At the r2SCAN meta-GGA level, Ga2O3 (gallium oxide) (Pnma) (face: (2 1 0)) shows an A({210})/A_total from the Wulff construction of 49 %.